Calculated properties

Calculations on the tetragonal MnTa$_{2}$(001) surface [#139] (film 19.3 angstroms in thickness) with PBEsol yield a work function Φ of 4.43 eV.

With HISS, we obtain for the tetragonal Al$_{3}$Rh$_{2}$Fe(110) surface [#123] (film 8.3 angstroms in thickness) (remark: doubtful) a work function Φ of 4.87 eV.